Computed values

Calculations on a T-phase (P42/nmc) HfO2 (101) film with 6 layers of metal ions and vacuum on both sides (indexed on a 3.6 × 3.6 × 5.2 Å cell, bare, doped with 2 In for Hf and 1 O vacancy per 45 Å² cell, dopants in the middle layers) with PBEsol on r2SCAN+rVV10 geometries (remark: not checked against measurements; the doped film is only metastable; includes a rearrangement of a face) yield a dopant solution energy per In atom, bixbyite In2O3 consumed and monoclinic HfO2 released of 0.545 eV per In and an absolute change on doping in the vacuum-level difference between the two faces of 0.23 eV.
Calculations on a polar o-phase (Pca21) Hf0.5Zr0.5O2 (001) film with 6 layers of metal ions and vacuum on both sides (polar axis c, Hf and Zr in alternate planes, 1×2 cell, with 2 × (OH⁻ added on the positive face and H⁺ added on the negative face), doped with 2 In for Hf and 1 O vacancy per 53 Å² cell, dopants in the outermost cation layer at the polarization's negative face) with one-shot HSE06 on r2SCAN+rVV10 orbitals and geometries (remark: not checked against measurements; includes a lasting rearrangement of the host) yield a dopant solution energy per In atom, bixbyite In2O3 consumed and monoclinic HfO2 released of -0.213 eV per In.